{"formula": "amorphous SiO2/HfO2 with an oxide layer of 50% Ba and 50% Cs", "xc": "DFT-r2SCAN", "remark": "a learned potential made the glass", "added thickness [Å]": 3.54, "energy per cation from its crystalline oxide [eV]": -1.50}
{"formula": "ZrO₂ (110) [P2₁/c]/MgF₂ (101) [P4₂/mnm]", "xc": "r²SCAN+rVV10 with HSE06 band edges", "valence offset (film less substrate) [eV]": 2.64, "conduction offset (film less substrate) [eV]": -1.79}